Calculated properties

layered hexagonal phase of AlN with a scandium cation fraction of 16.7%, constrained to stay flat, pinned to the wurtzite polymorph's (0001) surface mesh, biaxial in-plane strain of -3%, cation disorder from a single Al₄₀Sc₈N₄₈ SQS | r²SCAN (remark: not checked against measurements) | energy relative to the wurtzite film: 588.9 meV per formula unit